- Σ9 (114)[1-10] symmetric tilt grain boundary in bcc Mo, tensile test perpendicular to the GB plane at 0 K with fixed in-plane lattice parameters, 36-site bicrystal 4.5 Å wide at its narrowest, GBs 14 Å apart, E_cut = 520 eV: r²SCAN (remark: not checked against measurements; usually a few % past an instability) theoretical strength σth (maximum normal stress in tension) 27.3 GPa
- aluminum nitride (space group No. 186), wurtzite, uniaxial tension along [10-11], all other stress components relaxed: RPBE (remark: the same calculation in r2SCAN missed its lab check) theoretical tensile strength, taken at the first true-stress peak 39.3 GPa
- Ag (space group Fm-3m), in tension along [110], other stresses relaxed: r²SCAN (remark: this method missed its lab check) theoretical tensile strength, taken at the first true-stress peak 2.67 GPa, σ_ideal/E 0.035
- GaN (space group P63mc), wurtzite structure, under a constant hydrostatic pressure of 4 GPa, in tension along [2-1-10], other stresses relaxed, stress and strain counted from the hydrostatic state: HSE06 on r2SCAN geometries (remark: not checked against measurements) ideal tensile strength estimated at the r2SCAN peak strain 40.8 GPa
- lithium tantalate (space group No. 161), LiNbO3-type, uniaxial tension along [0001], other stress components relaxed: PBEsol (remark: the same calculation in r2SCAN missed its lab check; in r2SCAN an instability sets in before the peak) theoretical tensile strength, taken at the first true-stress peak 30.6 GPa
- Si (space group Fd-3m), under a constant hydrostatic pressure of 8 GPa, in tension along [100], other stresses relaxed, stress and strain counted from the hydrostatic state: RPBE (remark: not checked against measurements; in r2SCAN an instability sets in before the peak) theoretical tensile strength, taken at the first true-stress peak 28.8 GPa, engineering strain corresponding to the ideal tensile strength 22.5 %
- gallium arsenide (space group No. 216), tensile axis ∥ [210], all other σij = 0: PBEsol (remark: the same calculation in r2SCAN missed its lab check) theoretical tensile strength, taken at the first true-stress peak 12.7 GPa
- gallium phosphide (space group No. 216), tensile axis ∥ [111], all other σij = 0: RPBE (remark: the same calculation in r2SCAN missed its lab check) theoretical tensile strength, taken at the first true-stress peak 12.5 GPa
- ruthenium (space group No. 194), pulled along [0001] under a steady isostatic pressure of 8 GPa, otherwise free to deform, stress and strain zeroed after pressurization: r²SCAN (remark: not checked against measurements; in r2SCAN an instability sets in before the peak) theoretical tensile strength, taken at the first true-stress peak 59.0 GPa, engineering strain corresponding to the ideal tensile strength 17.5 %
- ruthenium aluminide (space group No. 221), tensile axis ∥ [111], all other σij = 0: RPBE (remark: the same calculation in r2SCAN missed its lab check; in r2SCAN an instability sets in before the peak) theoretical tensile strength, taken at the first true-stress peak 21.0 GPa
- In (space group I4/mmm), body-centred tetragonal structure, in tension along [001], other stresses relaxed: RPBE (remark: the same calculation in r2SCAN missed its lab check; in r2SCAN the structure is unstable, or nearly so, even before it's strained; earlier instabilities weren't tested) theoretical tensile strength, taken at the first true-stress peak 3.56 GPa
- BN (space group F-43m), in tension along [100], other stresses relaxed: HSE06 on r2SCAN geometries (remark: the same calculation in r2SCAN missed its lab check; in r2SCAN an instability sets in before the peak) ideal tensile strength estimated at the r2SCAN peak strain 200.0 GPa
- magnesium oxide (space group No. 225), tensile axis ∥ [100], all other σij = 0: RPBE (remark: the same calculation in r2SCAN missed its lab check; in r2SCAN an instability sets in before the peak) theoretical tensile strength, taken at the first true-stress peak 12.3 GPa
- a perfect crystal of fcc Rh, pulled normal to (111) at 0 K with the lateral lattice held and no shear, in its smallest cell, which allows no slip: r²SCAN (remark: not checked against measurements; a magnetic state lies lower at the highest stress) theoretical strength σth (maximum normal stress in tension) 41.0 GPa
- tungsten (space group No. 229), tensile axis ∥ [111], all other σij = 0: r²SCAN (remark: this method missed its lab check) theoretical tensile strength, taken at the first true-stress peak 42.9 GPa, σ_ideal/E 0.105
- InP (space group F-43m), under a constant hydrostatic pressure of 4 GPa, in tension along [111], other stresses relaxed, stress and strain counted from the hydrostatic state: r²SCAN (remark: not checked against measurements; in r2SCAN an instability sets in before the peak) theoretical tensile strength, taken at the first true-stress peak 17.6 GPa, engineering strain corresponding to the ideal tensile strength 20 %
- cerium dioxide (space group No. 225), cubic fluorite phase, [111] tensile loading, zero lateral and shear stresses: HSE06 on r2SCAN geometries (remark: the same calculation in r2SCAN missed its lab check) ideal tensile strength estimated at the r2SCAN peak strain 10.7 GPa
- titanium nitride (space group No. 225), tensile axis ∥ [111], all other σij = 0: r²SCAN (remark: this method missed its lab check; in r2SCAN an instability sets in before the peak) theoretical tensile strength, taken at the first true-stress peak 112.3 GPa, σ_ideal/E 0.245
- Pb substituting for Cu at the Σ5 (210)[001] symmetric tilt grain boundary in fcc Cu, one Pb atom per 0.14 nm² of boundary, pulled along its normal at 0 K with the lateral lattice held, 30-site bicrystal 3.6 Å across at its narrowest with boundaries 12 Å apart: PBEsol (remark: not checked against measurements; usually a few % past an instability) theoretical strength σth (maximum normal stress in tension) 10.4 GPa
- ruthenium monosilicide (space group No. 221), tensile axis ∥ [100], all other σij = 0: PBEsol (remark: the same calculation in r2SCAN missed its lab check; in r2SCAN an instability sets in before the peak) theoretical tensile strength, taken at the first true-stress peak 27.7 GPa
- aluminum (space group No. 225), tensile axis ∥ [111], all other σij = 0: PBEsol (remark: the same calculation in r2SCAN missed its lab check; in r2SCAN an instability sets in before the peak) theoretical tensile strength, taken at the first true-stress peak 11.8 GPa
- NiSi (space group Pnma), MnP-type structure, axes b < a < c, in tension along [101], other stresses relaxed: r²SCAN (remark: this method missed its lab check; not well converged with the k-mesh, so an early peak may not be real; the crystal gives way abruptly) theoretical tensile strength, taken at the first true-stress peak 6.16 GPa
- calcium fluoride (space group No. 225), cubic fluorite phase, [111] tensile loading, zero lateral and shear stresses: PBEsol (remark: the same calculation in r2SCAN missed its lab check; in r2SCAN an instability sets in before the peak) theoretical tensile strength, taken at the first true-stress peak 5.86 GPa
- Al2O3 (space group R-3c), corundum-type structure, in tension along [2-1-10], other stresses relaxed: HSE06 on r2SCAN geometries (remark: the same calculation in r2SCAN missed its lab check; in r2SCAN an instability sets in before the peak) ideal tensile strength estimated at the r2SCAN peak strain 41.0 GPa
- HfO2 (space group P21/c), baddeleyite structure, axes a < b < c, β = 100°, in tension along [001], other stresses relaxed: PBEsol (remark: the same calculation in r2SCAN missed its lab check) theoretical tensile strength, taken at the first true-stress peak 18.8 GPa
- iridium oxide (space group No. 136), rutile-type structure, in tension along [100], other stresses relaxed: r²SCAN (remark: this method missed its lab check; run without spin, though a magnetic state lies lower at the highest stress) theoretical tensile strength, taken at the first true-stress peak 54.3 GPa, σ_ideal/E 0.525
- aluminum arsenide (space group No. 216), tensile axis ∥ [100], all other σij = 0: PBEsol (remark: the same calculation in r2SCAN missed its lab check) theoretical tensile strength, taken at the first true-stress peak 22.3 GPa
- carbon (space group No. 227), ordered substitutional alloy with Sn occupying 1/16 of the C sites, neutral C15Sn supercell, space group F-43m, uniaxial tension along [111], all other stress components relaxed: RPBE (remark: not checked against measurements; earlier instabilities weren't tested) theoretical tensile strength, taken at the first true-stress peak 14.5 GPa, engineering strain corresponding to the ideal tensile strength 5.0 %
- Ir (space group Fm-3m), under a constant hydrostatic pressure of 8 GPa, in tension along [100], other stresses relaxed, stress and strain counted from the hydrostatic state: PBEsol (remark: not checked against measurements; in r2SCAN an instability sets in before the peak) theoretical tensile strength, taken at the first true-stress peak 59.0 GPa, engineering strain corresponding to the ideal tensile strength 27.5 %
- LiNbO3 (space group R3c), LiNbO3-type structure, in tension along [0001], other stresses relaxed: RPBE (remark: the same calculation in r2SCAN missed its lab check; in r2SCAN an instability sets in before the peak) theoretical tensile strength, taken at the first true-stress peak 17.1 GPa